Calculated properties

At the DD-RSH-CAM with spin-orbit coupling level, rhombohedral MgPtF₆ (R-3) shows a calculated band gap of 8.30 eV.
According to r²SCAN, TaCoSi (Pnma) has a calculated band gap of 0.00 eV.
According to r2SCAN+rVV10, rhombohedral PrGeO (R-3m) (remark: 4f levels left out) has a calculated band gap of 0.76 eV.
At the HSE06 level, tetragonal Ba₂AgScO₄ (P4/mmm) shows a calculated band gap of 3.16 eV.
According to HSE06, tetragonal Ga₂CS (I-42d) has a calculated band gap of 2.53 eV.
According to HSE06, rhombohedral SrZr₄(AsO₄)₆ (R-3) has a calculated band gap of 6.41 eV.
At the DD-r2SCANH with spin-orbit coupling level, tetragonal CaGa₂Te₄ (I422) shows a calculated band gap of 0.82 eV.
According to HSE06, Zn2SnGeP4 (I-4) has a calculated band gap of 1.90 eV.